First-principles data

At the r2SCAN+U level, Mo1 O4 Sr2 (space group Immm) shows a heat of formation of -2.8 eV atom⁻¹.
At the PBE level, strontium tungstate (space group Cmcm) shows a theoretical band gap of 4.7 eV.
According to PBE0, Ba2 F16 Zr3 (space group P-1) has a theoretical minimum vertical gap between the valence and conduction bands of 9.10 eV, a theoretical density of 3.25 g/cm^3 and a signed distance to the hull of all other phases (positive above) of 19 meV per atom.
According to r2SCAN, orthorhombic cerium tantalate has a theoretical density of 7.86 g/cm^3, a signed distance to the hull of all other phases (positive above) of 12 meV per atom and a cohesive energy of 7.36 eV atom⁻¹.
According to r2SCAN+U, Fe3 K1 O5 (space group C2/m) has a theoretical minimum vertical gap between the valence and conduction bands of 2.49 eV.
At the r2SCAN+U level, Co1 K2 O3 (space group Cmce) shows a compression modulus of 40 GPa.
At the r2SCAN level, aluminum oxychloride (space group P4_2/nmc) shows a theoretical density of 2.78 g/cm^3, a signed distance to the hull of all other phases (positive above) of 61 meV per atom and a cohesive energy of 5.15 eV atom⁻¹. As measured, AlOCl (Pmmn) has a density of 2.6 g/cm³ (powder, X-ray density, X-ray diffraction).
At the r2SCAN level, cesium diuranate (space group C2/m) shows a net spin moment of 0.0 μB/atom.
According to r2SCAN, ZrMn6Sn4As2 (space group P6/mmm) has an atomic volume of 18 Å3/atom.
According to PBEsol, Sr2MnMoO6 (space group Fm-3m) has a net spin moment of 0.1 μB/atom.
According to r2SCAN+rVV10, As4 Ca1 Na2 Zn3 (space group Cm) has a heat of formation of -0.6 eV atom⁻¹.
According to PBE, As1 Ca1 Li1 (space group Pnma) has a net spin moment of 0.0 μB/atom.
At the HSEsol level, B1 Ba1 Li1 Se3 (space group P2_12_12_1) shows a heat of formation of -1.2 eV atom⁻¹.
According to r2SCAN, Hf1 Os2 W7 (space group P4/mmm) has a theoretical density of 19.18 g/cm^3, a cohesive energy of 7.88 eV atom⁻¹ and a N(E_F) of 0.534 per eV per atom.
According to HSE06, RbCa2Nb3O10 (space group P4/mmm) has a theoretical minimum vertical gap between the valence and conduction bands of 3.60 eV, a theoretical density of 4.38 g/cm^3 and a signed distance to the hull of all other phases (positive above) of 40 meV per atom.
At the r2SCAN+D4 level, Cl12 P2 S2 (space group P3) shows an atomic volume of 27 Å3/atom.